DFT results

CH₃C(C)CHC(ads) → CH₂C(C)CHC(ads) + H(ads) on the Ru(0001) surface / rev-vdW-DF2 (remark: this method missed its lab check) / E_TS − E_IS, with the adsorbed reactant as initial state 0.77 eV
the reaction MoOF2* → MoF2* + O* on Mo(111) / RPBE//rev-vdW-DF2 / E_TS − E_IS, with the adsorbed reactant as initial state 0.46 eV